Calculated properties

compound	symmetry	case	theory	remark	result
IrPtAl2	Pmmm	-	DFT (PBEsol)	-	density of states within about 0.2 eV of the Fermi level 0.255 states/eV per atom; mean Fermi velocity 8.642 10⁵ m/s; shear modulus (Hill average) 88.93 GPa; Young's modulus (Hill average) 235.6 GPa; Drude plasma energy (mean over directions) 6.589 eV; resistivity times mean free path, ρλ (mean over directions) 11.40 10⁻¹⁶ Ω m²
ScO2 (scandium dioxide)	P-1	+3% [001] uniaxial strain	WC	-	density of states within about 0.2 eV of the Fermi level 0.311 states/eV per atom
TaWB	Cmcm	-	TM	-	density of states within about 0.2 eV of the Fermi level 0.301 states/eV per atom
D022 VNi3	-	+0.8% [001] uniaxial strain	DFT (PBEsol)	-	density of states within about 0.2 eV of the Fermi level 0.672 states/eV per atom; mean Fermi velocity 2.724 10⁵ m/s; energy relative to the unstrained cell 0.523 meV/atom; uniaxial stress, positive in tension 1.805 GPa
La2PdCuGe2	P-6m2	+2.4% [1-100] uniaxial strain	WC	-	density of states within about 0.2 eV of the Fermi level 0.654 states/eV per atom
NbTaW2Si2	Fmm2	using the HfTaW2Si2 cell parameters	OFR2	-	density of states within about 0.2 eV of the Fermi level 0.760 states/eV per atom
HfNbS2Te2	P3m1	-	rVV10	-	density of states within about 0.2 eV of the Fermi level 0.631 states/eV per atom
BaCaCu4Si4	Cmmm	using the BaCaAu4Si4 cell parameters	DFT (PBEsol)	-	density of states within about 0.2 eV of the Fermi level 0.398 states/eV per atom
WCo2	Immm	-	AM05	-	density of states within about 0.2 eV of the Fermi level 1.321 states/eV per atom; mean Fermi velocity 2.529 10⁵ m/s; spin polarisation near the Fermi level -27.59 %; largest spin moment on one atom 0.416 μB
Ba2PdAuP2	P-6m2	-	MS-PBEl	doubtful: the average over energy may be far from the value at the Fermi level itself, and can even change the other way	density of states within about 0.2 eV of the Fermi level 0.190 states/eV per atom
Hf6NiGe2	P-62m	+0.5% [0001] uniaxial strain	DFT (PBEsol)	-	density of states within about 0.2 eV of the Fermi level 0.916 states/eV per atom; energy relative to the unstrained cell 0.194 meV/atom; uniaxial stress, positive in tension 0.512 GPa
TaWMo2As4	Pmm2	-	r2SCAN meta-GGA	-	density of states within about 0.2 eV of the Fermi level 0.491 states/eV per atom
TiMo7	P4/mmm	-3% biaxial strain in (001), no Poisson relaxation	BLYP	-	density of states within about 0.2 eV of the Fermi level 0.510 states/eV per atom
C54 TiSi2	Fddd	-	HSE06 hybrid DFT	-	density of states within about 0.2 eV of the Fermi level 0.284 states/eV per atom
MgNi2Cu3	P6/mmm	-	r2SCAN+rVV10	-	density of states within about 0.2 eV of the Fermi level 0.483 states/eV per atom
TiRhGa	P63/mmc	-	r2SCAN+D3(BJ)	-	density of states within about 0.2 eV of the Fermi level 0.551 states/eV per atom
TaSnSe2	P-6m2	-0.75% [1-100] uniaxial strain	v2-sregTM	-	density of states within about 0.2 eV of the Fermi level 0.407 states/eV per atom; mean Fermi velocity 5.243 10⁵ m/s
HfZrIn	P4/nmm	-3.6% biaxial strain parallel to (110)	r2SCAN+SOC	-	density of states within about 0.2 eV of the Fermi level 0.738 states/eV per atom
InAl2	I4/mmm	-	r2SCAN+SOC	-	density of states within about 0.2 eV of the Fermi level 0.418 states/eV per atom
YHfInGa	F-43m	-	r2SCAN meta-GGA	-	density of states within about 0.2 eV of the Fermi level 0.902 states/eV per atom; mean Fermi velocity 3.971 10⁵ m/s
Zr3Ag	Pm-3n	-	r2SCAN meta-GGA	-	density of states within about 0.2 eV of the Fermi level 1.224 states/eV per atom
Y2PtAu	P4/mmm	-	SCAN	doubtful	density of states within about 0.2 eV of the Fermi level 0.608 states/eV per atom; mean Fermi velocity 6.286 10⁵ m/s
HfZr4	Immm	-1% biaxial strain parallel to (010)	WC	-	density of states within about 0.2 eV of the Fermi level 0.942 states/eV per atom
Ca2ZnCd3Ga2Al2	C2	under +2.25% shear between [001] and [010]	WC	-	density of states within about 0.2 eV of the Fermi level 0.319 states/eV per atom; energy relative to the unstrained cell 1.079 meV/atom; shear stress 0.752 GPa